lithium praseodymium germanide (Li2Pr2Ge3) in #63; DFT-r2SCAN; modulus of rigidity: 50 GPa; elastic modulus (E): 119 GPa
Na-Ba-La-Zn compound NaBa2La2Zn12 in #139; DFT-r2SCAN; density: 5.54 g cm⁻³; energy relative to competing phases: 7 meV per atom; E_coh: 2.10 eV atom⁻¹; DOS at the Fermi level: 0.59 per eV per atom
radium mercury antimonide (Ra5Hg3Sb) in #65; r²SCAN+rVV10; total magnetic moment per atom: 0.00 μB per atom
TiGe2N4 in #11; DFT-r2SCAN; volume: 12.9 Å^3/atom
ZnBeSi2As4 in #5; DFT-HSE06; volume: 20.2 Å^3/atom
neodymium nickel silicide (NdNiSi) in #129; r²SCAN+rVV10; density: 6.76 g cm⁻³; DOS at the Fermi level: 0.784 per eV per atom
SnAs2F12 in #198; DFT-r2SCAN; density: 3.95 g cm⁻³; E_coh: 3.58 eV atom⁻¹
Li2MoO4 in I-42d; r²SCAN+U; calculated band gap: 4.60 eV
magnesium cadmium titanium oxide (Mg6Cd4Ti8O9) in #164; DFT-r2SCAN; density: 5.53 g cm⁻³; energy relative to competing phases: 33 meV per atom; E_coh: 4.84 eV atom⁻¹; DOS at the Fermi level: 0.24 per eV per atom
D022 Pd3Nb (114) surface; DFT-r2SCAN; surface formation energy: 2.18 J/m²
nickel titanium telluride (NiTi2Te4) in #13; DFT-r2SCAN; modulus of rigidity: 36 GPa; elastic modulus (E): 87 GPa
MgRb2SiTe2Se2 in #42; DFT-HSE06; calculated direct band gap: 2.80 eV; calculated E_g (with SOC): 2.50 eV
Gd10Lu3Sc3O24 in R-3; DFT-r2SCAN (remark: the magnetic order is undecided); total magnetic moment per atom: 0.00 μB per atom
lithium barium phosphide (LiBaP) in #194; DFT-HSE06; calculated direct band gap: 1.69 eV; calculated E_g (with SOC): 1.65 eV
tantalum vanadium tungsten sulfide (Ta6V13WS38) in #147; DFT-r2SCAN; formation enthalpy: -1.10 eV atom⁻¹
rubidium magnesium telluride (Rb2Mg17Te18) in #35; r²SCAN+rVV10; elongation of the equilibrium morphology: 1.24; flatness of the Wulff polyhedron: 1.99; surface area fraction of the dominant form on the equilibrium crystal shape: 51 %; average surface energy γ_avg of the Wulff particle: 0.35 J/m²
niobium oxide (Nb18O19) in #123; r²SCANh; largest atomic magnetic moment: 0.16 Bohr magnetons; saturation magnetization: 0.01 T
K6MnSb5S12 in C2, (001) surface, slab: large; the study of adsorption in HSE06+D4 (starting from r²SCAN+rVV10's structures); energy change on hydrogen adsorption using the HSE06 hybrid functional with Grimme's D4 dispersion: -0.38 eV
Ca2ZrO4 in Pbam, (010) surface; DFT-r2SCAN; surface formation energy: 1.27 J/m²
AgAl4 in R-3m; DFT-r2SCAN; modulus of rigidity: 43 GPa; elastic modulus (E): 112 GPa
rubidium tin telluride (Rb2SnTe3) in #2; r²SCAN+rVV10; volume: 42.5 Å^3/atom
SrGe4O9 in #150; DFT-r2SCAN; modulus of rigidity: 44 GPa; elastic modulus (E): 114 GPa
Sr3Ru3O13 in P-1; DFT-r2SCAN; density: 4.49 g cm⁻³; E_coh: 4.90 eV atom⁻¹
TaSi2N4 in P-6m2; DFT-r2SCAN (remark: the magnetic order is undecided); total magnetic moment per atom: 0.12 μB per atom
TiRh2Zn in Fm-3m; DFT-r2SCAN; total magnetic moment per atom: 0.00 μB per atom
titanium vanadium carbide (Ti2V4C5) in #151; DFT-r2SCAN; volume: 10.1 Å^3/atom
lead lutetium bismuth oxide (Pb2Lu2Bi4O11) in #8; r²SCAN+U; volume: 16.6 Å^3/atom
strontium tantalum oxide (SrTaO3) in #62, (010) surface plane; DFT-r2SCAN; surface formation energy: 1.20 J/m²
barium lead sulfide (BaPbS2) in #15; HSE06 with spin-orbit coupling where it matters, at 300 K; HSE06 density-of-states hole mass m_dh: 1.06 m0
calcium aluminum carbide (CaAl2C2) in #164; G0W0@r²SCAN; minimum direct G0W0 band gap (r2SCAN starting point): 2.95 eV; difference between the direct and fundamental band gaps (G0W0 from r2SCAN): 1.09 eV
CuV2O6 in P21/c, (001) surface; DFT-r2SCAN; surface formation energy: 0.59 J/m²
Rh-Cu-Al compound RhCu7Al6 in #156; DFT-r2SCAN; bulk modulus B: 141 GPa